DFT results

LDA predicts that barium substituting for potassium (Ba(K)) in KYRuH₆ (F-43m) (1-in-8 replacement) (remark: doubtful: it includes the strain energy of another functional's geometry) has a substitution energy of -0.24 eV. optB88-vdW predicts that copper substituting for palladium (Cu(Pd)) (site 1 of 4) in Pt₃Pd₇ (P-1) (1-in-21 replacement) (remark: doubtful: it includes the strain energy of another functional's geometry) has a substitution energy of -0.29 eV. PET-MAD-S 1.6 (machine-learned potential) predicts that Pb substituting for Mo in MoIr3 (P63/mmc) (1 in 6) has a substitution energy of 2.73 eV. HSE gives Re substituting for Mn in NaMnO4 (P21/c) (1 in 4) (remark: doubtful) a substitution energy of -4.86 eV. HSE gives lutetium substituting for hafnium (Lu(Hf)) in HfSi₂C₃ (Imm2) (1-in-9 replacement) (remark: doubtful: it includes the strain energy of another functional's geometry) a substitution energy of 1.69 eV. HSE gives Fe substituting for Zn (site 1 of 3) in CdZn5Se6 (C222) (1 in 10) (remark: doubtful: it includes the strain energy of another functional's geometry) a substitution energy of 0.36 eV. r²SCAN+rVV10 predicts that selenium substituting for gallium (Se(Ga)) in Ga₂S₂Te (I4₁md) (1-in-12 replacement) (remark: doubtful: it includes the strain energy of another functional's geometry) has a substitution energy of 3.64 eV. PET-OMAD-S (machine-learned potential) predicts that silicon substituting for carbon (Si(C)) in Ta₂GaC MAX phase (1-in-8 replacement) has a substitution energy of 3.48 eV. r²SCAN predicts that strontium substituting for zirconium (Sr(Zr)) in Ruddlesden-Popper Ba₂ZrO₄ (1-in-5 replacement) has a substitution energy of 8.46 eV. GGA-PBEsol predicts that O substituting for C in Ti2AlC MAX phase (P63/mmc) (1 in 8) has a substitution energy of -3.66 eV. PET-MAD-S 1.6 (machine-learned potential) gives indium substituting for mercury (In(Hg)) (site 2 of 2) in SnHg₃Se₄ (I-42m) (1-in-12 replacement) a substitution energy of -0.82 eV. PET-MAD-S 1.6 (machine-learned potential) gives lutetium substituting for indium (Lu(In)) (10-fold site) in InTe-I (1-in-16 replacement) (remark: doubtful: the cell's symmetry or starting geometry may have kept it from a lower structure) a substitution energy of -1.45 eV.